* Pt₅Rh (Cmmm, orthorhombic): GGA-PBEsol formation energy -0.01 eV per atom
* HfS3 (P21/m): DFT-LDA mean electron effective mass 0.58 electron masses
* Zr₃Hf₂N₄ (P3̄m1, trigonal): rSCAN (remark: doubtful: the average over energy may be far from the value at the Fermi level itself, and can even change the other way) density of states within about 0.2 eV of the Fermi level 0.392 states/eV per atom
* zincblende CdS, +3% uniaxial strain along [110], other dimensions held: mBJ mean electron effective mass 0.25 electron masses [experiment: unstrained CdS (P63mc): electron mass 0.2 m_e (at Γ)]
* Hf3CrN4 (R-3m): GGA-PBEsol density 12.64 g/cm³, mean distance to the nearest neighbour 2.179 Å, lattice constant a 3.148 Å, lattice constant c 29.56 Å, mean distance from the Hf site to its 6 nearest neighbours 2.227 Å
* RuBa₂N₂ (I4/mmm, tetragonal): PET-OMat-S (machine-learned potential) volume 23.2 Å³ per atom
* InGa4Al2Sb7 (R3m), -4.5% biaxial strain in the (0001) plane, other dimensions held: PET-OMAD-S (machine-learned potential) energy relative to the unstrained cell 47.47 meV/atom, mean in-plane stress, positive in tension -6.331 GPa
* CoVO4 (Cmmm), +1% biaxial strain in the (100) plane: r²SCAN volume 9.2 Å³ per atom